Computed values

Compound	System	Theory	Remark	Bond dissociation energy at 0 K [eV]
NiOI → NiI + O (gas phase)	-	r2SCAN-D4//ωB97X-D3(BJ)	not checked against measurements; the double hybrid and the other functionals disagree	4.04
AsHF2 → AsF2 + H (gas phase)	-	B2GP-PLYP-D3(BJ)//ωB97X-D3(BJ)	not checked against measurements	2.76
the gas-phase dissociation InBr3(SMe2) → InBr2(SMe2) + Br	-	ωB97M-V//ωB97X-D3(BJ)	not checked against measurements	3.37
the gas-phase dissociation PHBr2 → PHBr + Br	-	PBE0-D3(BJ)//ωB97X-D3(BJ)	not checked against measurements	2.68
IrF3Cl → IrF2Cl + F (gas phase)	-	B2GP-PLYP-D3(BJ)//ωB97X-D3(BJ)	not checked against measurements	3.42
the gas-phase dissociation NiS → Ni + S	-	CCSD(T)//ωB97X-D3(BJ)	not checked against measurements; some of this molecule's thresholds have a large triples correction	3.47
gas-phase Ru(CO)4 fragmentation yielding Ru(CO)3 and CO	-	B2GP-PLYP-D3(BJ)//ωB97X-D3(BJ)	not checked against measurements	1.81
gas-phase dissociation BMe2(NHMe) → BMe2 + NHMe	-	B2GP-PLYP-D3(BJ)//ωB97X-D3(BJ)	not checked against measurements	5.52
SiCl3(OSiH3) → SiCl2(OSiH3) + Cl (gas phase)	-	ωB97M-V//ωB97X-D3(BJ)	not checked against measurements	4.89
the gas-phase dissociation ZnMeCl → ZnCl + CH3	-	ωB97M-V//ωB97X-D3(BJ)	not checked against measurements	3.23
gas-phase dissociation MgCl(OEt) → MgCl + OEt	-	ωB97M-V//ωB97X-D3(BJ)	not checked against measurements; a structure keeps a stray imaginary mode	4.02
gas-phase dissociation SiMe3(NHSiMe3) → SiMe3 + NHSiMe3	-	PBE0-D3(BJ)//ωB97X-D3(BJ)	not checked against measurements	4.75
SiCl3Br → SiCl3 + Br (gas phase)	-	r2SCAN-D4//ωB97X-D3(BJ)	not checked against measurements	3.81
SeO3 → SeO2 + O (gas phase)	-	CCSD(T)//ωB97X-D3(BJ)	not checked against measurements	2.06
gas-phase dissociation MgEt(OH) → MgEt + OH	-	ωB97M-V//ωB97X-D3(BJ)	not checked against measurements	4.73
gas-phase MnCl(CO)5 fragmentation yielding MnCl(CO)4 and CO	-	r2SCAN-D4//ωB97X-D3(BJ)	not checked against measurements	1.29
gas-phase dissociation AlH2Ph → AlHPh + H	-	B2GP-PLYP-D3(BJ)//ωB97X-D3(BJ)	not checked against measurements	3.55
the gas-phase dissociation MoF2(OH) → MoF(OH) + F	-	ωB97M-V//ωB97X-D3(BJ)	not checked against measurements	5.51
gas-phase dissociation AlH(NHMe) → AlH + NHMe	-	r2SCAN-D4//ωB97X-D3(BJ)	not checked against measurements	2.90
splitting of SnS(g) into atomic tin and atomic sulfur	-	CCSD(T)//ωB97X-D3(BJ)	not checked against measurements; an atom's spin-orbit lowering may be too small	4.82
the gas-phase dissociation GeMe3(O2CH) → GeMe3 + O2CH	-	ωB97M-V//ωB97X-D3(BJ)	not checked against measurements	4.61
the gas-phase dissociation TeO2(OH)2 → TeO2(OH) + OH	-	r2SCAN-D4//ωB97X-D3(BJ)	not checked against measurements	2.61
the gas-phase dissociation Ni(CO)3(SMe2) → Ni(CO)3 + Me2S	-	r2SCAN-D4//ωB97X-D3(BJ)	not checked against measurements	1.03
gas-phase dissociation SnCl2(NMe2)2 → SnCl(NMe2)2 + Cl	-	PBE0-D3(BJ)//ωB97X-D3(BJ)	not checked against measurements	3.55
gas-phase dissociation ZnMe(vinyl) → Zn(vinyl) + CH3	-	r2SCAN-D4//ωB97X-D3(BJ)	not checked against measurements	2.97
GaH(OH)2 → Ga(OH)2 + H (gas phase)	-	r2SCAN-D4//ωB97X-D3(BJ)	not checked against measurements	3.24
gas-phase dissociation Mo(NtBu)2Br2 → Mo(NtBu)2Br + Br	-	r2SCAN-D4//ωB97X-D3(BJ)	not checked against measurements	3.75
gas-phase dissociation GeHMeCl2 → GeHMeCl + Cl	-	r2SCAN-D4//ωB97X-D3(BJ)	not checked against measurements	4.13
gas-phase dissociation HfF4(NCMe) → HfF3(NCMe) + F	NCMe: acetonitrile	PBE0-D3(BJ)//ωB97X-D3(BJ)	not checked against measurements	6.22
gas-phase SnCl2(AsH3) fragmentation yielding SnCl2 and AsH3	-	CCSD(T)//ωB97X-D3(BJ)	not checked against measurements	0.30
the gas-phase dissociation TaMeCl → TaMe + Cl	-	PBE0-D3(BJ)//ωB97X-D3(BJ)	not checked against measurements; a ground state's spin is unsure	4.99
gas-phase dissociation GaMeCl → GaCl + CH3	-	B2GP-PLYP-D3(BJ)//ωB97X-D3(BJ)	not checked against measurements	0.82